First-principles data

Formula & Space group & Functional & Calculated energy gap [eV] \\
\hline
In3P2Sb & I-4m2 & PBE0 & 1.19 \\